We ran PBEsol on perovskite-phase BaTiO₃ with Sr occupying 2 of the Ba sites and Zr occupying 2 of the Ti sites in 8 formula units (a single stress-free quasirandom cell with Cm symmetry, pseudocubic lattice constants a ≤ b ≤ c) (remark: not checked against measurements) and found that its unit-cell edge length a is 4.001 angstrom, its length of lattice vector b is 4.001 angstrom, its lattice parameter c is 4.087 angstrom, its formula-unit volume is 65.43 Å3, its average cation–anion–cation bond angle between linked octahedra is 172.5 ° and its maximum lattice angle deviation from 90° is 0.2 °.